crystal & symmetry & theory & volume per atom [A^3/atom] \\
\hline
CsCd4Fe5S12 & P1, no. 1 & r2SCAN & 24.1 \\